| Formula | Space group | Method | Result |
|---|---|---|---|
| AlAuSe2 | R3m, no. 160 | LDA | electronic DOS in a window of about ±0.2 eV centered on the Fermi energy 0.165 states/eV per atom; average vF 3.263 10⁵ m/s |
| FeMn | P-3m1, no. 164 | HISS | electronic DOS in a window of about ±0.2 eV centered on the Fermi energy 0.536 states/eV per atom |